DFT results

Crystal	Symmetry	Theory	Bulk modulus [GPa]
Ca₂NI	P6₃/mmc, no. 194	DFT-r2SCAN	56
palladium chromium tin oxide PdCrSnO₆	P4₂nm, no. 102	DFT-r2SCAN	229
V3Mo2B6	Cmmm	DFT-r2SCAN	305
Ag₂AuSiS₄	I4̄2m, no. 121	DFT-r2SCAN	69
YRuAsO	P4/nmm, no. 129	DFT-r2SCAN	114
intermetallic Rh₄Zn₂InSn	P4/mmm, no. 123	DFT-r2SCAN	187
zirconium titanium nitride Zr₂TiN₃	Immm, no. 71	DFT-r2SCAN	265
intermetallic BaCoAl₆	P4/mmm, no. 123	DFT-r2SCAN	74
cesium uranium zirconium telluride CsUZrTe₅	Pmma, no. 51	r2SCAN+rVV10	25
intermetallic BaMgAu₂Zn	I4̄m2, no. 119	DFT-r2SCAN	54
intermetallic Mn₂Pd₈Al	C2/m, no. 12	DFT-r2SCAN	164
barium scandium sulfide BaSc₂S₃	P3̄m1, no. 164	DFT-r2SCAN	79